First-principles data

At the an independent-particle absorption spectrum with spin-orbit coupling (PBE, with HSE06's shift) level, PbCO3 in R3m, no. 160 (gap: HSE06, wavelength: 589, thickness: 500) shows a theoretical height of the onset of absorption above the band gap with spin-orbit coupling of 0.28 eV, a spread of the onset of absorption between polarisations with spin-orbit coupling of 0.02 eV, an absorption coefficient at 589 nm with spin-orbit coupling of 0.00 per μm, a limiting solar efficiency of a film 500 nm thick with spin-orbit coupling of 0.0 %, a refractive index at 589 nm with spin-orbit coupling of 2.11 and a birefringence at 589 nm with spin-orbit coupling of 0.308.
According to an independent-particle absorption spectrum with spin-orbit coupling (r2SCAN, with HSE06's shift), CsBr2Cl in Pmc21, no. 26 (gap: HSE06, wavelength: 589, thickness: 500) has a theoretical height of the onset of absorption above the band gap with spin-orbit coupling of 0.04 eV, a refractive index at 589 nm with spin-orbit coupling of 2.21 and a birefringence at 589 nm with spin-orbit coupling of 0.946.
According to an independent-particle absorption spectrum with spin-orbit coupling (r2SCAN, with HSE06's shift), KSbBr4 in Pnna, no. 52 (gap: HSE06, wavelength: 589, thickness: 500) has a theoretical height of the onset of absorption above the band gap with spin-orbit coupling of 0.04 eV, a refractive index at 589 nm with spin-orbit coupling of 2.22 and a birefringence at 589 nm with spin-orbit coupling of 0.113.
According to an independent-particle absorption spectrum with spin-orbit coupling (r2SCAN, with HSE06's shift), NaAsTe2 in P21, no. 4 (gap: HSE06, wavelength: 1550, thickness: 500) has a theoretical height of the onset of absorption above the band gap with spin-orbit coupling of 0.20 eV, a refractive index at 1550 nm with spin-orbit coupling of 3.67 and a birefringence at 1550 nm with spin-orbit coupling of 0.467.
At the an independent-particle absorption spectrum with spin-orbit coupling (r2SCAN, with HSE06's shift) level, monoclinic Ag2Mo2O7 (gap: HSE06, wavelength: 589, thickness: 500) shows a theoretical height of the onset of absorption above the band gap with spin-orbit coupling of 0.04 eV, a refractive index at 589 nm with spin-orbit coupling of 2.49 and a birefringence at 589 nm with spin-orbit coupling of 0.046.
According to an independent-particle absorption spectrum with spin-orbit coupling (r2SCAN, with HSE06's shift), SrHgTi2O6 in P42/nmc (gap: HSE06, wavelength: 589, thickness: 500) has a theoretical height of the onset of absorption above the band gap with spin-orbit coupling of 0.13 eV, a refractive index at 589 nm with spin-orbit coupling of 2.56 and a birefringence at 589 nm with spin-orbit coupling of 0.051.
According to an independent-particle absorption spectrum with spin-orbit coupling (r2SCAN, with HSE06's shift), CsLuSn2O6 in Cmcm, no. 63 (gap: HSE06, wavelength: 589, thickness: 500) has a theoretical height of the onset of absorption above the band gap with spin-orbit coupling of 0.28 eV, a refractive index at 589 nm with spin-orbit coupling of 1.74 and a birefringence at 589 nm with spin-orbit coupling of 0.106.
At the an independent-particle absorption spectrum with spin-orbit coupling (r2SCAN, with HSE06's shift) level, Ba2OTe in P4/nmm, no. 129 (gap: HSE06, wavelength: 589, thickness: 500) shows a theoretical height of the onset of absorption above the band gap with spin-orbit coupling of 0.22 eV, a refractive index at 589 nm with spin-orbit coupling of 2.34 and a birefringence at 589 nm with spin-orbit coupling of 0.098.
At the an independent-particle absorption spectrum with spin-orbit coupling (PBE, with HSE06's shift) level, CsRbPb2Br6 in I-42m, no. 121 (gap: HSE06, wavelength: 589, thickness: 500) shows a theoretical height of the onset of absorption above the band gap with spin-orbit coupling of 0.05 eV, a spread of the onset of absorption between polarisations with spin-orbit coupling of 0.07 eV, an absorption coefficient at 589 nm with spin-orbit coupling of 3.25 per μm, a limiting solar efficiency of a film 500 nm thick with spin-orbit coupling of 27.8 %, a refractive index at 589 nm with spin-orbit coupling of 2.43 and a birefringence at 589 nm with spin-orbit coupling of 0.194.
According to an independent-particle absorption spectrum with spin-orbit coupling (r2SCAN, with HSE06's shift), Ca4AsCl5 in P-3m1, no. 164 (gap: HSE06, wavelength: 589, thickness: 500) has a theoretical height of the onset of absorption above the band gap with spin-orbit coupling of 0.00 eV, a refractive index at 589 nm with spin-orbit coupling of 1.97 and a birefringence at 589 nm with spin-orbit coupling of 0.015.